Bi2AsTe (R-3m) was studied in PBEsol, where its density of states within about 0.4 eV of the Fermi level equals 0.512 states/eV per atom. Within r2SCAN, sodium incorporated on the calcium sublattice (20-fold site) in intermetallic Ca<sub>3</sub>Pd<sub>2</sub>Au<sub>7</sub> (C2/m, No. 12) (1 of 9 replaced) is found to have a density of states within about 0.4 eV of the Fermi level of 0.349 states/eV per atom. Fe5Pd7 (C2/m) was studied in r2SCAN, where its density of states within about 0.4 eV of the Fermi level equals 0.648 states/eV per atom, its spin polarisation near the Fermi level equals -57.53 % and its largest spin moment on one atom equals 3.442 μB. A neutral vacant platinum site in intermetallic CoPtZn<sub>2</sub> (P4/mmm, No. 123) (periodic cell with 32 atoms) was studied in PBEsol, where its density of states within about 0.4 eV of the Fermi level equals 0.791 states/eV per atom, its spin polarisation near the Fermi level equals -58.36 %, its net spin moment of the cell equals 6.994 μB and its largest spin moment on one atom equals 1.043 μB. Within HSE06, a neutral vacant titanium site (site 2 of 3) in intermetallic MgTi<sub>5</sub>Ni<sub>6</sub> (C2/m, No. 12) (periodic cell with 24 atoms) is found to have a density of states within about 0.4 eV of the Fermi level of 0.612 states/eV per atom. intermetallic Y<sub>2</sub>AuZn<sub>3</sub>Ga<sub>4</sub> (C222, No. 21) was studied in SOGGA11, where its density of states within about 0.4 eV of the Fermi level equals 0.316 states/eV per atom. Cu substituting for Ti in TiS (P-6m2) (1 in 18) was studied in HISS, where its density of states within about 0.4 eV of the Fermi level equals 0.224 states/eV per atom. A neutral hydrogen interstitial in intermetallic Mg<sub>14</sub>YSn (P-6m2, No. 187) (periodic cell with 32 atoms) was studied in optB88-vdW, where its density of states within about 0.4 eV of the Fermi level equals 0.490 states/eV per atom. A neutral vacant strontium site in intermetallic SrMg<sub>2</sub>In<sub>6</sub> (Immm, No. 71) (periodic cell with 36 atoms) was studied in HSE06, where its density of states within about 0.4 eV of the Fermi level equals 0.323 states/eV per atom. Within GAM, intermetallic YTi<sub>2</sub>Rh<sub>2</sub> (I4/mmm, No. 139) is found to have a density of states within about 0.4 eV of the Fermi level of 0.966 states/eV per atom. A neutral Zn vacancy in ZrCu4Zn (F-43m) (24-atom cell) was studied in LDA, where its density of states within about 0.4 eV of the Fermi level equals 0.480 states/eV per atom. Within HSE06, neutral iridium on the hafnium site (site 1 of 3) in intermetallic Hf<sub>6</sub>Ir<sub>5</sub>Rh (P-1, No. 2) (periodic cell with 24 atoms) is found to have a density of states within about 0.4 eV of the Fermi level of 0.376 states/eV per atom. A neutral vacant magnesium site in intermetallic MgPt<sub>3</sub> (I4/mmm, No. 139) (periodic cell with 32 atoms) was studied in MS0, where its density of states within about 0.4 eV of the Fermi level equals 0.695 states/eV per atom. Within r2SCAN, platinum incorporated on the hafnium sublattice in NaCl-type HfC (1 of 16 replaced) is found to have a density of states within about 0.4 eV of the Fermi level of 0.122 states/eV per atom. A neutral vacant palladium site in palladium thallium hydride Pd<sub>3</sub>TlH (Pm-3m, No. 221) (periodic cell with 40 atoms) was studied in PBEsol, where its density of states within about 0.4 eV of the Fermi level equals 0.159 states/eV per atom. Within r2SCAN, a neutral B interstitial in CaCu6As2 (P4/mmm) (36-atom cell) is found to have a density of states within about 0.4 eV of the Fermi level of 0.291 states/eV per atom. Zinc incorporated on the aluminum sublattice in intermetallic MgLa<sub>2</sub>Al (P4/mmm, No. 123) (1 of 8 replaced) was studied in r2SCAN, where its density of states within about 0.4 eV of the Fermi level equals 0.777 states/eV per atom. La<sub>8</sub>Sb<sub>2</sub>SeS<sub>5</sub> (Fmmm, No. 69) was studied in N12, where its density of states within about 0.4 eV of the Fermi level equals 0.830 states/eV per atom. A neutral Fe-on-Al antisite (14-fold site) in NdFe4Al8 (I4/mmm) (26-atom cell) was studied in HSE06, where its density of states within about 0.4 eV of the Fermi level equals 0.294 states/eV per atom, its spin polarisation near the Fermi level equals -18.76 %, its net spin moment of the cell equals 28.29 μB and its largest spin moment on one atom equals 3.045 μB. Neutral bismuth on the zirconium site (next to 3 Bi, 2 Ga and 10 Zr) in intermetallic Zr<sub>10</sub>Ga<sub>3</sub>Bi<sub>3</sub> (P-62m, No. 189) (periodic cell with 32 atoms) was studied in HSE06, where its density of states within about 0.4 eV of the Fermi level equals 0.498 states/eV per atom. A neutral Ru-on-Ge antisite in RuCo3Ge3Si (R3) (32-atom cell) was studied in r2SCAN, where its density of states within about 0.4 eV of the Fermi level equals 0.447 states/eV per atom, its spin polarisation near the Fermi level equals -20.07 %, its net spin moment of the cell equals 12.27 μB and its largest spin moment on one atom equals 1.205 μB. Within HSE06, neutral molybdenum on the tellurium site (site 2 of 4) in tungsten titanium molybdenum telluride W<sub>2</sub>TiMoTe<sub>8</sub> (P-6m2, No. 187) (periodic cell with 36 atoms) is found to have a density of states within about 0.4 eV of the Fermi level of 0.199 states/eV per atom. A neutral vacant platinum site in intermetallic Pt<sub>2</sub>Cu<sub>3</sub> (P4<sub>2</sub>/m, No. 84) (periodic cell with 40 atoms) was studied in PBEsol, where its density of states within about 0.4 eV of the Fermi level equals 0.638 states/eV per atom. Titanium incorporated on the tin sublattice in intermetallic IrSn<sub>2</sub> (Fm-3m, No. 225) (1 of 16 replaced) was studied in TPSS, where its density of states within about 0.4 eV of the Fermi level equals 0.435 states/eV per atom.